First-principles data

Ba₃ScSbTeS₃ in P-3, trigonal by r2SCAN+rVV10 → theoretical density 4.86 g/cm3, energy above the lowest-energy combination of other phases 77 meV per atom, cohesive energy Ec 4.84 eV per atom
Mn₃Bi in Cmcm, orthorhombic by DFT (r2SCAN) → modulus of rigidity 31 GPa, elastic modulus (E) 80 GPa
Rb₂CdGeTe₄ in I-42m, tetragonal by r2SCAN+rVV10 → net spin moment 0.00 μ_B/atom
La8CN6 in Fm-3m by a learned potential, at 300 K with vibrations, on a structure that the potential relaxed and DFT didn't → mean atomic volume at T = 300 K from a machine-learned force field with lattice vibrations 19.98 Å3/atom